Calculated properties

Formula	Symmetry	Theory	Result	lab value
ordered K₂S₀.₅Se₀.₅	P4/mmm	r2SCAN meta-GGA	crystal density 2.067 g/cc; average nearest-neighbour interatomic distance 3.247 Å; cell length a 5.333 Å; lattice parameter c 7.553 Å; ⟨d⟩ from the K site to its 10 NNs 3.571 Å	-
Zr₈AgAuGa₂	P422	r2SCAN meta-GGA	crystal density 7.813 g/cc; average nearest-neighbour interatomic distance 2.827 Å	-
CsKCd₂AsP	C2/m	r2SCAN meta-GGA	crystal density 4.440 g/cc; average nearest-neighbour interatomic distance 2.946 Å; cell length a 22.94 Å; length of lattice vector b 4.486 Å; lattice parameter c 7.767 Å; angle β between the conventional lattice vectors a and c 109.8 °	-
germanium carbide	Ama2	r2SCAN meta-GGA	crystal density 4.357 g/cc; average nearest-neighbour interatomic distance 1.751 Å; cell length a 2.788 Å; length of lattice vector b 10.22 Å; lattice parameter c 9.059 Å; mean Ge NN distance 2.117 Å	-
CaIrGa₃	I4mm	r2SCAN meta-GGA	crystal density 7.618 g/cc; average nearest-neighbour interatomic distance 2.593 Å; cell length a 4.256 Å; lattice parameter c 10.62 Å; average distance from the Ga site to its first coordination shell 2.463 Å	-
strontium nitride chloride	P6₃/mmc	r2SCAN meta-GGA	crystal density 4.030 g/cc; average nearest-neighbour interatomic distance 2.747 Å; cell length a 3.884 Å; lattice parameter c 14.17 Å; ⟨d⟩ from the Sr site to its 3 NNs 2.615 Å	-
P2O3	Fdd2	DFT (PBEsol)	crystal density 2.025 g/cc; average nearest-neighbour interatomic distance 1.646 Å; cell length a 5.208 Å; length of lattice vector b 16.59 Å; lattice parameter c 8.351 Å; ⟨d⟩ from the P site to its 3 NNs 1.650 Å	P2O3 (P21/m): density 2.135 g/cm³ (294 K, dilatometry)
Mo2CuAl	P4/mmm	r2SCAN meta-GGA	crystal density 8.153 g/cc; average nearest-neighbour interatomic distance 2.610 Å; cell length a 3.692 Å; lattice parameter c 4.221 Å; ⟨d⟩ from the Mo site to its 12 NNs 2.739 Å	-